First-principles data

cubic Cs<sub>2</sub>HgSe (Pm-3m) by MACE-MPA-0 (machine-learned potential) → V/N 44.9 A^3/atom
rhombohedral TlLuTe<sub>2</sub> (R-3m) by DFT-PBE → calculated minimum direct energy gap 1.523 eV
trigonal MgTl<sub>2</sub>C<sub>2</sub> (P-3m1) by DFT-PBE → E<sub>form</sub> 1.26 eV per atom
Ag2MnTlF7 (Imma) by PBE+U → cell length a 7.873 Å, cell parameter along the b axis 11.24 Å, lattice constant c 8.022 Å
tetragonal Ba<sub>2</sub>AlTaO<sub>6</sub> (P4/mmm) by MS2 → calculated bandgap 1.04 eV
rhombohedral Y<sub>3</sub>AlO<sub>6</sub> (R3) by HSE06@PBE → calculated bandgap 6.42 eV
tetragonal RuIrGeSi (P4mm) by LAK → V/N 13.9 A^3/atom
RbNaH2O2 (Pm), -3% uniaxial strain along [001] by GW (G0W0 from PBE) → calculated minimum direct energy gap 5.266 eV
GeO2 (I-4m2) by HSE06@PBE → calculated bandgap 5.40 eV [observed: GeO2 (rutile, P42/mnm): band gap = 4.68 eV]
D023 ZrAl3 (I4/mmm) by DFT-PBE → B<sub>0</sub> 103 GPa
monoclinic Tl<sub>3</sub>Cu<sub>5</sub>O<sub>4</sub> (C2) by DFT (r2SCAN) (remark: doubtful) → E<sub>form</sub> -0.54 eV per atom
InBNP (P3m1) by DFT-PBE (remark: without LO-TO splitting) → top zone-centre optical mode 901 cm⁻¹
rhombohedral Mg<sub>2</sub>CdHg<sub>3</sub>O<sub>6</sub> (R3), biaxial ε<sub>∥</sub> = +1%, (0001) plane by DFT-PBEsol → cell length a 6.041 Å, lattice constant c 17.36 Å, mass per unit volume 7.800 g/cm3, mean nearest-neighbour distance 2.073 Å, shortest Cd nearest-neighbour distance 2.152 Å, maximum distance from Cd to its first-shell neighbors 2.239 Å
WTeSe, two-dimensional (2D) nanosheet, biaxially strained in plane by +2.25% by Stillinger-Weber (force field) → wavenumber of the lowest-lying optical phonon at the Brillouin zone centre (negative if imaginary) 95.45 cm⁻¹
monoclinic NaMgBO<sub>3</sub> (C2/c), ε_[100] = +1%, uniaxial by PBE+D3(BJ) → electron effective mass 0.46 m₀
CoAuAl (P3m1) by DFT-PBE → net spin moment 0.30 μB per atom